Computed values

Q: What does ωB97M-V//r²SCAN+rVV10 give for the ligand transfer O* + BF3 → O-BF2* + F*, which hands F to a top Al atom (originally bonded to 3 O) on pristine α-Al₂O₃(0001) (surface unit cell of 1.37 nm²) (remark: not checked against measurements)?
A: The E_ads before reaction (negative = bound) is -1.74 eV.

Task: estimate the HSE06-D3(BJ) on r²SCAN+rVV10 geometries result for one Kr atom on free-standing monolayer h-BN with a 13-atom hole (the three rings about one B) whose 9 rim atoms each carry one H (physisorbed configuration).
Answer: calculated band gap at Γ for a periodic sheet of 92 atoms 5.67 eV

Q: What does HSE06 give for free-standing single layer of 1T-ZrSe₂ with one adsorbed palladium atom?
A: The favored charge state with the Fermi energy at the gap centre is 0.00 e and the only stable charge state is 0.00 e.

Q: What does transition-state theory with Eckart tunneling on ωB97M-V//ωB97X-D3(BJ) give for the gas-phase protolysis GeH3F + HF → GeH2F2 + H2 (remark: this method missed its lab check on rates)?
A: The base-10 logarithm of the high-pressure-limit probability of reaction per collision at 100 °C is -20.9, the base-10 logarithm of the high-pressure-limit probability of reaction per collision at 200 °C is -17.2, the base-10 logarithm of the high-pressure-limit probability of reaction per collision at 300 °C is -14.8 and the base-10 logarithm of the high-pressure-limit probability of reaction per collision at 400 °C is -13.1.